First-principles data

| Crystal | Space group | Case | Functional | Remark | Result |
|---|---|---|---|---|---|
| Al2ZnSiAs4 | Pmn2_1 | (110) slab | the study of adsorption in HSE06 (starting from r2SCAN's structures) | - | adsorption energy of H by HSE06 0.61 eV |
| Hf17Ge18 | P2_1 | (001) slab | the study of adsorption in HSE06 (starting from r2SCAN's structures) | - | adsorption energy of H by HSE06 -0.56 eV; adsorption energy of N by HSE06 -1.09 eV; adsorption energy of H less that of N by HSE06 0.52 eV |
| GaCuSi2P4 | Pc | (010) slab, slab: large | the study of adsorption in HSE06 (starting from r2SCAN's structures) | - | adsorption energy of H by HSE06 -0.44 eV |
| SnHf2N MAX phase | - | (0001) slab | the study of adsorption in HSE06 (starting from r2SCAN's structures) | - | adsorption energy of H by HSE06 -1.45 eV; adsorption energy of N by HSE06 -3.07 eV; adsorption energy of H less that of N by HSE06 1.62 eV |
| Ta2Cr2O11 | R-3m | (0001) slab | the study of adsorption in HSE06 (starting from r2SCAN+rVV10's structures) | - | adsorption energy of H by HSE06 -1.12 eV |
| Cu7Ge2 | C2/m | (11-3) slab | the study of adsorption in HSE06 (starting from r2SCAN's structures) | - | adsorption energy of H by HSE06 -0.35 eV; adsorption energy of S by HSE06 -0.84 eV; adsorption energy of H less that of S by HSE06 0.49 eV |
| Mo15N16 | Cm | (24-1) slab | the study of adsorption in HSE06 (starting from r2SCAN's structures) | on one of two sides that nearly tie | adsorption energy of H by HSE06 -0.94 eV |
| UBaSiO6 | P4_2/m | (112) slab | the study of adsorption in HSE06 (starting from r2SCAN's structures) | - | adsorption energy of H by HSE06 -0.37 eV |
| TiK2Sb2S6 | P-3 | (0001) slab, slab: large | the study of adsorption in HSE06 (starting from r2SCAN+rVV10's structures) | - | adsorption energy of H by HSE06 0.36 eV |
| Al2Zn4Ag5Cu | Pmm2 | (001) slab | the study of adsorption in HSE06 (starting from r2SCAN's structures) | - | adsorption energy of H by HSE06 0.07 eV; adsorption energy of CO by HSE06 -0.52 eV; adsorption energy of H less that of CO by HSE06 0.59 eV |
| InPt | P6/mmm | (0001) slab | the study of adsorption in HSE06 (starting from r2SCAN's structures) | - | adsorption energy of H by HSE06 -0.63 eV |
| Sn4Ni3 | C2/m | (001) slab | the study of adsorption in HSE06 (starting from r2SCAN's structures) | - | adsorption energy of H by HSE06 -0.21 eV |